Computed values

cubic germanium in Fd-3m, No. 227, 30° Shockley partial dislocation with an Cl interstitial, Burgers vector 1/6⟨112⟩, line along ⟨110⟩, glide plane (111), core structure: glide set, with its core atoms paired along the line, one defect per 16.1 Å of line / DFT (r2SCAN) (remark: this method missed its lab check in Si) / binding energy to the dislocation (positive if they attract, Fermi level 0.09 eV above the valence band) 2.11 eV / binding energy to the dislocation (positive if they attract, Fermi level 0.23 eV above the valence band) 2.39 eV
O dangling bond (backed by three Hf) with added H near the interface of amorphous HfO2 on monolayer MoS2, 2.0 Å from interface 1 on the amorphous HfO2 side / HISS (remark: one site in one model; a lower structure may be missing; not checked against measurements) / binding energy (positive if bound) relative to a free H atom (Fermi level at mid-gap of monolayer MoS2) 4.06 eV / binding energy (positive if bound) relative to a free H atom (Fermi level at the CBM of monolayer MoS2) 2.99 eV